Computed values

Task: estimate the r²SCAN result for decohesion at a (111) layer of germanium atoms substituting for silver in Ag (Fm3̄m, No. 225) (3.42 Ge per nm² or 1 per 4 primitive cells of the plane, neutral cell, cut between atomic planes 2.37 Å apart).
Answer: rigid separation energy (at a rigid opening of 0.25 Å) 0.139 J/m², rigid separation energy (at a rigid opening of 0.45 Å) 0.345 J/m², rigid separation energy (at a rigid opening of 0.5 Å) 0.400 J/m², rigid separation energy (at a rigid opening of 0.65 Å) 0.564 J/m², rigid separation energy (at a rigid opening of 0.9 Å) 0.814 J/m² and rigid separation energy (at a rigid opening of 1.4 Å) 1.189 J/m²

Q: What does r²SCAN-D4/SMD//B3LYP-D4 with no outer waters give for the aqueous conversion of [Cu(C4H3O6)(H2O)3]⁻ (square pyramidal, doublet, ligand bound by 1 alcohol O and 1 carboxyl O, protonated at alcohol O) to [Cu(C4H4O6)(OH)(H2O)]⁻ (square pyramidal, doublet, ligand bound by 1 alcohol OH and 2 carboxyl O, protonated at alcohol O and coordinated alcohol O) (balanced by liquid water; ligand, in any protonation state: L-tartrate) (remark: not checked against measurements)?
A: The standard Gibbs energy change at 25 °C is 2.1 kJ/mol.

Q: What does LAK on r²SCAN geometries give for an O atom (bonded to 4 Zn; 3.62 Å from the defect) at an O vacancy holding two H (charge +2; as one H on metal and a hydroxyl; the missing O was bonded to 2 Ga and 1 Zn; nearest metals Ga at 1.8 Å, Zn at 1.9 Å, Ga at 2.0 Å, Ga at 3.2 Å and Ga at 3.4 Å) in amorphous In-Ga-Zn-O (In:Ga:Zn = 1:1:4) (remark: such values missed their lab check; a learned potential made the glass)?
A: The quadrupole coupling C_Q of ¹⁷O is 2.69 MHz.

Q: What does RPBE ΔSCF on r²SCAN+rVV10 geometries give for a C atom (bonded to 3 C and Sr; one of 10 alike) of gaseous bis(pentamethylcyclopentadienyl)strontium (Sr(C5Me5)2) (isolated molecule) (remark: its lab check passed, but lacked some of these elements)?
A: The core-level C 1s binding energy (from the vacuum level, calibrated to one measured line) is 288.72 eV and the core-level C 1s binding-energy shift (relative to C bonded to 4 H in gaseous CH4) is -2.12 eV.

Task: estimate the ωB97X-D3(BJ) result for gaseous BFBr2 (name: dibromofluoroborane).
Answer: B-F distance 1.313 Å, B-Br distance (center to ligand) 1.900 Å, Br-B-Br angle 121 degrees and Br-B-F angle 119 degrees

Task: estimate the r²SCAN ΔSCF on r²SCAN+rVV10 geometries result for a surface Al atom (bonded to 3 N, and to O of the adsorbate; 0.1 Å below the adsorbate-free surface's top heavy atom) beside intact adsorbed MeOH on bare AlN(101̄0) surface (coverage 1.08 per nm²) (remark: its lab check passed, but had no case like this; its calibration, in a metal, may not carry over; at best metastable, as a reacted form is lower).
Answer: core-level Al 2p3/2 binding energy (from the vacuum level of the adsorbate-free surface, calibrated to one measured line) 78.17 eV

Task: estimate the rev-vdW-DF2 result for Ge(OEt)4 adsorbed on bare Cu(111) (coverage 0.67 per nm², reacted: split into GeC6H15O3 (on Cu) and C2H5O (on Cu), 1 Ge-O bond opened) (remark: the same calculation in r2SCAN+rVV10 missed its lab check; other products may be lower).
Answer: reactive adsorption energy from the gas (negative if exothermic) -1.91 eV

Q: What does PBEsol + Boltzmann transport with a constant mean free path give for beta-W-type Nb₃In (r2SCAN structure) (remark: the same calculation in r2SCAN missed its lab check; the lattice has imaginary phonons at 295 K in one or more functionals; the mean Hall coefficient's sign depends on the scattering that is assumed)?
A: The ordinary weak-field Hall coefficient at 295 K (negative if electron-like) is -0.708 ×10⁻¹⁰ m³/C.

Q: What does GGA-PBEsol give for wurtzite Al0.75Sc0.25N with Ga on 16.7% of the cation sites (stress-free, one quasi-random Al28Sc12Ga8N48 cell) (remark: the same calculation in r2SCAN+rVV10 missed its lab check)?
A: The electromechanical coupling kt² is 13.9 %.

Task: estimate the rev-vdW-DF2//r²SCAN+rVV10 result for the etch step (*O)2SiF2 + H2O(g) → (*O)SiF2(OH) + *OH (H2O breaking the Si-O back bond; once the site has reacted with 1 HF) on amorphous SiO2 with 4.1 OH per nm² (at a site where one Si atom starts bonded to F at 1.57, F at 1.58, O at 1.59, O at 1.61 Å, 1.45 nm² cell) (remark: r2SCAN+rVV10 missed its lab check on barriers; one patch of a glass that a learned potential made; one site of one small amorphous model; the surface is metastable, as it has a lower form).
Answer: activation barrier (from the adsorbed state) 1.21 eV, transition-state energy (relative to the separated reactants) 0.54 eV and reverse barrier 0.67 eV

Q: What does B3LYP-D4/C-PCM give for the MoO₃ cluster model MoO₂(OH)-OMoO₂OH in the intermediate state of its Mo–O bond-breaking reaction with HF in water (3 further explicit waters, etchant at 1 mol/L, a path on which the metal first binds the new group; at this point: with the bond whole and a new group other than water on the metal)?
A: The Mo-O distance (bond to the leaving group) is 1.945 Å, the Mo-F distance (new bond) is 1.920 Å and the angle between the new bond and the bond to the leaving group is 152 degrees.

Q: What does r²SCAN+rVV10 with spin–orbit coupling give for V_Se + V_Se (adjacent, same plane) in freestanding 1L MoSe₂ (2H phase) (remark: such values missed their lab check)?
A: The transition level above valence band (-1/-2) is 1.96 eV, the transition level below conduction band (-1/-2) is -0.49 eV and the transition level relative to the vacuum level (-1/-2) is -3.52 eV.

Task: estimate the DD-PBE0 result for a-InGaZnO (In:Ga:Zn = 5:1:3) with one O atom replaced by F (at an O site originally bonded to Zn at 1.90 Å, Zn at 2.10 Å, In at 2.11 Å, In at 2.15 Å) (remark: a learned potential made the glass; not checked against measurements; one site in one model).
Answer: reaction energy of filling the O vacancy (negative if favourable) (from ½F2, charge 0 when empty and +1 when filled, Fermi level at the conduction band minimum) -4.07 eV and reaction energy of filling the O vacancy (negative if favourable) (from ½F2, charge +2 when empty and +1 when filled, Fermi level at the conduction band minimum) -4.79 eV

Task: estimate the ωB97M-V//ωB97X-D3(BJ) result for the gas-phase dissociation SnMe2Br2⁻ → SnMeBr2 + CH3⁻ (remark: not checked against measurements).
Answer: dissociation energy at 0 K 4.14 eV

Q: What does r²SCAN+rVV10//rev-vdW-DF2 give for the N₂H₄* → 2 NH₂* step on Ru(0001) bearing an adlayer of 9.8 NH/nm² (1.02 nm² cell) (remark: not checked against measurements; the layer rearranges into a higher form than its reference, and a lower one may exist)?
A: The reaction energy (each species adsorbed separately) is -1.21 eV.

Task: estimate the HSE result for an Al antisite on the As site in AlAs (in its lowest form at each charge) (remark: not checked against measurements).
Answer: isotropic principal value of the elastic dipole (positive if it expands the crystal) (charge +1, Fermi level at the valence band top) 5.1 eV

Task: estimate the CCSD(T)//ωB97X-D3(BJ) result for the gas-phase dissociative electron attachment e⁻ + MoMeF4 → MoF4 + CH3⁻ (remark: not checked against measurements).
Answer: thermochemical threshold energy at 0 K 1.84 eV

Task: estimate the PBE0-D3(BJ) on r²SCAN+rVV10 geometries result for the reaction Hf-N + H2O → Hf-OH + H-N of one molecule with one Hf-N bond in vitreous Hf₂Si₂O₅N₂ (at one 2.08 Å bond picked as typical, with the attacked Hf bonded to 5 O and 2 N, and the leaving N to 1 Si and 2 Hf at angles of 106° and 122° to the bond) (remark: the same calculation in r2SCAN+rVV10 missed its lab check on reaction energies; a learned potential made the glass; other bonds change too; the search is unsure in glasses with a metal; the attacked bond doesn't fully break).
Answer: reaction energy (from the free gas and the empty glass, negative if favourable) 0.31 eV

Q: What does PBEsol ΔSCF on r²SCAN+rVV10 geometries give for an I atom (bonded to Si of the surface) of reacted SiH2I2 (split into ClH2ISi (with Cl from the slab, with no bond to the surface) and I (on Si)) on silicon (100) surface in the 2×1 reconstruction with one chlorine atom bonded to each dimer atom (coverage 0.85 per nm²) (remark: not checked against measurements; other products may be lower)?
A: The core-level I 3d5/2 binding-energy shift (relative to I bonded to Si in gaseous SiH2I2) is -1.70 eV.

Task: estimate the HSE06 ΔSCF on r²SCAN geometries result for an O atom (neighbours Ga at 1.93 Å (which has 4 O), Ga at 1.97 Å (4 O), Zn at 2.05 Å (4 O), Ga at 2.08 Å (4 O); 2.69 Å from the defect) at an O vacancy (charge +2; the missing O was bonded to 2 Ga and 2 Zn; nearest metals Ga at 2.1 Å, Zn at 2.4 Å, Zn at 2.8 Å, Ga at 3.0 Å and Zn at 3.4 Å) in amorphous Ga-Zn-O with Ga:Zn = 1:2 (remark: not checked against measurements; a learned potential made the glass; includes a lasting rearrangement of the glass; without the cell's charged background, about 0.2 eV higher per unit of positive charge).
Answer: core-level O 1s binding-energy shift (relative to its element's mean in the defect-free film) 1.33 eV

Task: estimate the RPBE result for a vanadium atom occupying a Si lattice site in CoSi (P2₁3, No. 198) (remark: not checked against measurements).
Answer: formation energy relative to that of V's most stable site (extreme Co-rich limit, where a native defect costs no energy) 0.00 eV, formation energy relative to that of V's most stable site (extreme Si-rich limit, where a native defect costs no energy) 1.09 eV and formation energy relative to that of V's most stable site (chemical potentials midway between their two extremes) 0.00 eV

Task: estimate the transition-state theory on r²SCAN+rVV10 result for the reaction Mo(cht)(CO)3 → C10H7MoO3* + H* (by C-H scission, on the surface's metal atoms; Mo(cht)(CO)3 = tricarbonyl(cycloheptatriene)molybdenum) on bare TiN(100) surface (1.16 nm² cell, gas at 10 Pa) (remark: this method missed its lab check on sticking probabilities; assumes that the H is carried off; the adsorbed molecule has a nearly broken bond; with estimated vibrations).
Answer: log10 of the net rate per site in s⁻¹, ignoring competing reactions (150 °C) -6.0, log10 of the net rate per site in s⁻¹, ignoring competing reactions (250 °C) -2.5, log10 of the net rate per site in s⁻¹, ignoring competing reactions (350 °C) -0.1 and log10 of the net rate per site in s⁻¹, ignoring competing reactions (450 °C) 1.5

Q: What does LDA give for the polar Pca2₁ phase of ZrO₂ with 6.25 cat.% Ce ((111) film at -2% biaxial strain, one quasi-random Zr30Ce2O64 cell, uniform polarization reversal with the polar and spacer layers swapping roles) (remark: not checked against measurements)?
A: The switching barrier is 17.6 meV per formula unit, the energy of the reversed state relative to the start, with the dopants left in place is 0.0 meV per formula unit and the spontaneous polarization (half the charge switched along c) is 55.7 μC/cm².

Q: What does LDA on PBEsol geometries give for vacancies created by randomly removing Hf atoms in HfN (Fm3̄m, No. 225) (12.0 per 100 lattice sites, or 24% of the Hf sites)?
A: The density of states at the Fermi level is 0.077 states/(eV atom).